tetragonal ZnSr2 (I4/mcm) by HSE06 → calculated bandgap 0.0 eV
orthorhombic ZrPbO3 (Imma) by PBEsol → calculated bandgap 2.0 eV